Computed values

Calculations on one impact of a neutral 25 eV He atom on adsorbate-free W(100) (incident along the normal, on a line that passes 0.70 Å from W at the top and 1.64 Å from W 1.5 Å below the top, slab at 0 K, at the moment of the greatest force on the projectile) with PBEsol on r2SCAN geometries (remark: not checked against measurements; one trajectory, not a mean) yield a potential energy U, with U = 0 for the slab at rest and the projectile infinitely far away of 14.69 eV.
Calculations on one impact of a neutral 25 eV He atom on bare Si(100), with buckled dimers (p(2×2)) (incident along the normal, on a line that passes 1.79 Å from Si at the top and 0.84 Å from Si 1.4 Å below the top, slab at 0 K, at the moment of the greatest force on the projectile) with r2SCAN (remark: not checked against measurements; one trajectory, not a mean) yield a potential energy U, with U = 0 for the slab at rest and the projectile infinitely far away of 16.94 eV.
Calculations on one impact of a neutral 14.3 eV Xe atom on adsorbate-free Pt(111) (incident angle 45° (0° = normal), undeflected path 1.08 Å from one Pt and 1.87 Å from a second, both in the topmost layer, sample at 0 K, frame with the highest force on the projectile) with PBEsol on r2SCAN geometries (remark: not checked against measurements; one trajectory, not a mean) yield a potential energy U, with U = 0 for the slab at rest and the projectile infinitely far away of 5.33 eV.
Calculations on one impact of a neutral 25 eV Ar atom on fluorinated monoclinic HfO2(-111), with 18.3 F per nm² (incident along the normal, on a line that passes 1.14 Å from F 1.0 Å above the top and 1.30 Å from Hf 0.5 Å below the top, slab at 0 K, at the moment of the greatest force on the projectile) with r2SCAN+rVV10 on r2SCAN geometries (remark: not checked against measurements; one trajectory, not a mean) yield a potential energy U, with U = 0 for the slab at rest and the projectile infinitely far away of 5.47 eV.